AlCsSe₂ in C2/c, (100) face, 10.6 Å film / HSE / mean nearest-neighbour distance 2.675 angstrom / film thickness measured between the outermost atomic centers 9.619 angstrom / shortest interatomic contact 2.367 angstrom
Co₂Cr in Cmcm, (001) face, 9.8 Å film / GGA-PBEsol (remark: doubtful) / mean nearest-neighbour distance 2.373 angstrom / film thickness measured between the outermost atomic centers 7.832 angstrom / shortest interatomic contact 2.332 angstrom
PbSr₄Se₅ in I4/m, (100) face, 14.7 Å film / HSE / mean nearest-neighbour distance 3.035 angstrom / film thickness measured between the outermost atomic centers 13.94 angstrom / shortest interatomic contact 2.896 angstrom
BiAu₂Sr₂, (110)-oriented film, about 14 Å thick (on the ordered crystal's own axes), with La for the outermost Sr / GGA-PBEsol / mean nearest-neighbour distance 2.970 angstrom / thickness t measured between outermost atomic centres 11.46 angstrom / distance from a substituted site to the nearest host atom in the film 2.955 angstrom
Tc₂P₃ in C2/m, (100) face, 5.1 Å film / r²SCAN / mean nearest-neighbour distance 2.345 angstrom / film thickness measured between the outermost atomic centers 3.561 angstrom / shortest interatomic contact 2.290 angstrom
Pt₃RhNb, (001)-oriented film, about 8 Å thick ({110} on the underlying tetragonal axes), with Ti for the outermost Nb / GGA-PBEsol / mean nearest-neighbour distance 2.616 angstrom / thickness t measured between outermost atomic centres 5.672 angstrom / distance from a substituted site to the nearest host atom in the film 2.560 angstrom
InAgSr₃ in Cmcm, (001) face, 5.6 Å film / r²SCAN / mean nearest-neighbour distance 3.200 angstrom / film thickness measured between the outermost atomic centers 3.125 angstrom / shortest interatomic contact 3.109 angstrom
MgLa2O4 in Cmce, (110) surface, 12.5 Å film / HSE / mean nearest-neighbour distance 2.141 angstrom / film thickness measured between the outermost atomic centers 12.00 angstrom / shortest interatomic contact 1.967 angstrom
Sn₃Au₃CuIn₂ in P3m1, (112̄0) face, 6.9 Å film / r²SCAN / mean nearest-neighbour distance 2.734 angstrom / film thickness measured between the outermost atomic centers 5.158 angstrom / shortest interatomic contact 2.586 angstrom
AuPd₃Sb₈ in R3̄, (0001) face, 3.8 Å film / r²SCAN / mean nearest-neighbour distance 2.792 angstrom / film thickness measured between the outermost atomic centers 1.797 angstrom / shortest interatomic contact 2.771 angstrom
ordered Zr₀.₈Ti₀.₂N in I4/m, (110) face, 20.1 Å film / r²SCAN / mean nearest-neighbour distance 2.191 angstrom / film thickness measured between the outermost atomic centers 19.08 angstrom / shortest interatomic contact 2.086 angstrom
Ni₄Pd₃Co in I4/mmm, (100) face, 7.4 Å film / r²SCAN / mean nearest-neighbour distance 2.457 angstrom / film thickness measured between the outermost atomic centers 5.946 angstrom / shortest interatomic contact 2.377 angstrom
SrPd2Al in P63/mmc, (10-10) surface, 7.5 Å film / r²SCAN / mean nearest-neighbour distance 2.680 angstrom / film thickness measured between the outermost atomic centers 6.206 angstrom / shortest interatomic contact 2.520 angstrom
InCdCsP₂ in C2/m, (100) face, 6.8 Å film / HSE / mean nearest-neighbour distance 2.744 angstrom / film thickness measured between the outermost atomic centers 4.606 angstrom / shortest interatomic contact 2.526 angstrom
Sr2UCu2S5 in C2/m, (010) surface, 5.9 Å film / GGA-PBEsol / mean nearest-neighbour distance 2.416 angstrom / film thickness measured between the outermost atomic centers 4.397 angstrom / shortest interatomic contact 2.143 angstrom
α-cobalt in P6₃/mmc, (0001) face, 6.0 Å film / GGA-PBEsol / mean nearest-neighbour distance 2.407 angstrom / film thickness measured between the outermost atomic centers 3.895 angstrom / shortest interatomic contact 2.407 angstrom